{"compound": "monoclinic ordered Al₂Te₁.₅S₁.₅", "space_group": "#8", "method": "PBE0", "remark": "doubtful: it includes the strain energy of another functional's geometry", "Al₂S₃–Al₂Te₃ mixing energy (I41md endmembers as reference) [meV atom⁻¹]": -14.96}